{"formula": "non-crystalline Zr0.37Hf0.35La0.28Ox", "xc": "r2SCAN", "remark": "a learned potential made the glass", "dielectric constant κ (static)": 22.7}
{"formula": "non-crystalline Ag–Te–S (5 at.% Ag, 66 at.% Te and 29 at.% S)", "xc": "r2SCAN with HSE06's shift", "remark": "a learned potential made the glass; this method failed a lab check: Tauc gap, between like materials", "theoretical optical band gap (Tauc) [eV]": 0.473}
{"formula": "non-crystalline Ge–Te–S (40 at.% Ge, 43 at.% Te and 17 at.% S)", "xc": "r2SCAN with HSE06's shift", "remark": "a learned potential made the glass", "index of refraction at 1550 nm": 3.883}
{"formula": "amorphous Si33Te67", "xc": "r2SCAN+rVV10", "remark": "a learned potential made the glass", "density [g/cm³]": 4.340, "elastic modulus [GPa]": 16.5, "mean coordination number": 2.67, "average bond length [Å]": 2.542, "formation energy per atom [eV/atom]": 0.0188}
{"formula": "non-crystalline Sn0.73Ga0.16Zn0.11Ox", "xc": "r2SCAN+rVV10", "remark": "a learned potential made the glass", "density [g/cm³]": 6.325, "elastic modulus [GPa]": 125, "mean cation coordination number": 5.60, "average bond length [Å]": 2.042, "formation energy per atom [eV/atom]": -1.76}
{"formula": "amorphous Zn62Ga22In16 oxide", "xc": "r2SCAN with HSE06's shift", "remark": "a learned potential made the glass", "index of refraction at 633 nm": 2.045}
{"formula": "non-crystalline Ge–Sb–Se (23 at.% Ge, 23 at.% Sb and 54 at.% Se)", "xc": "r2SCAN with HSE06's shift", "remark": "a learned potential made the glass", "index of refraction at 1550 nm": 3.316}
{"formula": "amorphous Si oxynitride with 23% N", "xc": "r2SCAN with HSE06's shift", "remark": "a learned potential made the glass", "theoretical optical band gap (Tauc) [eV]": 5.48, "index of refraction at 633 nm": 1.578}